Simulation summary

When Sn2Si2GeC3 (Fmm2, No. 42) is calculated with DFT (PBE), the density of states within about 0.4 eV of the Fermi level is 0.063 states/eV per atom and the energy of mixing from SnSiGe2 and SnSiC2 in the P-4m2 structure is 212.0 meV/atom.
We ran DFT (PBEsol) on a neutral N interstitial in RuO2 (P42/mnm) (under +1% of biaxial strain in the (001) plane, 24-atom cell, Ru-rich) and found that its defect formation energy is 3.49 eV.